Computed values

DFT-r2SCAN predicts that the hexagonal intermetallic Ba3Sr3Ca (0001) surface (P63/m, No. 176) (3.4 Å thin film) has a surface energy of 0.38 J/m2.

SCAN+rVV10 predicts that the (100) surface of YFeF6 (C2/m) (13.1 Å film) (remark: doubtful: it includes the strain energy of another functional's geometry) has a surface energy of 1.15 J/m2.

DFT-HSE06 predicts that the rhombohedral Ba2Pt6SiAs (11-20) surface (R-3m, No. 166) (10.0 Å thin film) (remark: doubtful: it includes the strain energy of another functional's geometry) has a surface energy of 0.87 J/m2.

SevenNet-0 (machine-learned potential) gives the (110) surface of TiTaIn2 (P4/mmm) (8.3 Å film) a surface energy of 1.17 J/m2.

DFT-PBEsol predicts that a (11-20)-oriented surface of trigonal calcium bismuth oxide (CaBi2O6) (P-31m, No. 162) (5.5 Å thin film) has a surface energy of 1.03 J/m2.

MACE-MPA-0 (machine-learned potential) gives a (010)-oriented surface of monoclinic titanium indium nitride (Ti3InN) (C2/m, No. 12) (6.2 Å thin film) a surface energy of 1.53 J/m2.

DFT-HSE06 gives the monoclinic ordered K0.4Li0.6Br (010) surface (C2/m, No. 12) (4.2 Å thin film) a surface energy of 0.15 J/m2.

DFT-r2SCAN predicts that the (010) surface of In2AlBSb4 (Cm) (4.3 Å film) has a surface energy of 0.33 J/m2.

DFT-r2SCAN gives the monoclinic intermetallic La3PdZn (100) surface (C2/m, No. 12) (8.2 Å thin film) a surface energy of 0.90 J/m2.

DFT-PBEsol gives the rhombohedral intermetallic MgIr2Zn6 (11-20) surface (R-3m, No. 166) (10.9 Å thin film) a surface energy of 1.26 J/m2.

DFT-r2SCAN gives the orthorhombic ordered Zr0.5Ti1.5N (010) surface (Amm2, No. 38) (6.9 Å thin film) a surface energy of 2.25 J/m2.

optB88-vdW gives the (101) surface of TaNbC2 (I41/amd) (11.9 Å film) (remark: doubtful: it includes the strain energy of another functional's geometry) a surface energy of 2.53 J/m2.

PET-OMat-S (machine-learned potential) predicts that the (100) surface of HfGe2 (Cmcm) (5.7 Å film) (remark: doubtful: the cell's symmetry or starting geometry may have kept it from a lower structure) has a surface energy of 1.56 J/m2.

DFT-PBEsol gives the (110) surface of IrRh4 (I4/m) (12.7 Å film) a surface energy of 3.03 J/m2.

HISS predicts that a (101)-oriented surface of tetragonal titanium niobium germanide (TiNbGe) (P4/nmm, No. 129) (9.7 Å thin film) (remark: doubtful: it includes the strain energy of another functional's geometry) has a surface energy of 2.70 J/m2.

DFT-PBEsol predicts that a (100)-oriented surface of tetragonal niobium iridium silicide (Nb2IrSi2) (P4/mbm, No. 127) (12.2 Å thin film) has a surface energy of 2.65 J/m2.

DFT-HSE06 gives the monoclinic intermetallic PdNiSn (010) surface (P21/m, No. 11) (9.4 Å thin film) (remark: doubtful: it includes the strain energy of another functional's geometry) a surface energy of 1.46 J/m2.

DFT-PBEsol predicts that the cubic intermetallic TaNbMoCr (110) surface (F-43m, No. 216) (8.9 Å thin film) has a surface energy of 2.88 J/m2.

SevenNet-l3i5 (machine-learned potential) gives the orthorhombic intermetallic TaW5Mo6 (001) surface (Immm, No. 71) (20.1 Å thin film) a surface energy of 3.01 J/m2.

DFT-PBEsol predicts that a (100)-oriented surface of tetragonal lanthanum silver tin germanide (LaAg2SnGe) (I4mm, No. 107) (8.8 Å thin film) has a surface energy of 1.17 J/m2.

DFT-PBEsol gives a (010)-oriented surface of orthorhombic zirconium ruthenium palladium silicide (Zr2Ru3PdSi3) (Amm2, No. 38) (16.3 Å thin film) a surface energy of 2.50 J/m2.

r²SCAN+SOC gives the C40 TaSi2 (11-20) surface (10.3 Å thin film) (remark: doubtful: it includes the strain energy of another functional's geometry) a surface energy of 2.36 J/m2.

PET-OMAD-S (machine-learned potential) predicts that the tetragonal intermetallic Ba4CaAg (110) surface (P4/mmm, No. 123) (8.7 Å thin film) has a surface energy of 0.29 J/m2.

DFT-PBEsol predicts that the tetragonal intermetallic TiPd2 (001) surface (I4/mmm, No. 139) (17.2 Å thin film) has a surface energy of 1.93 J/m2.